## 4H-SiC, nearest-neighbor C_i–C_i pair, charge-state-specific ground-state geometry
DD-r2SCAN results
remark: not checked against measurements
lowest eigenvalue of the elastic dipole tensor in charge state 0 (positive for lattice expansion): 12.5 eV
intermediate principal elastic dipole component, charge 0 (sign convention: positive = expansive): 17.2 eV
P1 in the 0 charge state (elastic dipole principal values ordered P1 ≥ P2 ≥ P3, positive for dilatation of the crystal): 65.7 eV

## zincite (ZnO), Fe_i, in the lowest-energy configuration along its migration path
GGA-PBEsol results
remark: a rival form or path lies close; the supercell may bias an open shell's anisotropy; not checked against measurements
lowest principal elastic dipole moment at charge +2 and EF = Ev (positive sign: defect expands the lattice): 12.9 eV
second-largest principal value of the elastic dipole tensor Pij at q = +2 with the Fermi level at the valence band edge (positive sign for expansion): 15.5 eV
maximum eigenvalue of the elastic dipole tensor Pij for q = +2 and EF = E_VBM (positive = expansive): 16.5 eV

## HfSiO4 in I41/amd, La on Hf's site next to interstitial H, in its lowest form at each charge
r2SCAN meta-GGA results
remark: not checked against measurements
lowest eigenvalue of the elastic dipole tensor in charge state 0 (positive for lattice expansion): 24.8 eV
intermediate principal elastic dipole component, charge 0 (sign convention: positive = expansive): 27.4 eV
P1 in the 0 charge state (elastic dipole principal values ordered P1 ≥ P2 ≥ P3, positive for dilatation of the crystal): 32.4 eV

## Si2N2O in Cmc21, interstitial Cr, in the lowest form on its migration path
GGA-PBEsol results
remark: a rival form or path lies close; the supercell may bias an open shell's anisotropy; not checked against measurements
lowest principal elastic dipole moment at charge +2 and EF = Ev (positive sign: defect expands the lattice): -13.0 eV
second-largest principal value of the elastic dipole tensor Pij at q = +2 with the Fermi level at the valence band edge (positive sign for expansion): -7.6 eV
maximum eigenvalue of the elastic dipole tensor Pij for q = +2 and EF = E_VBM (positive = expansive): -3.9 eV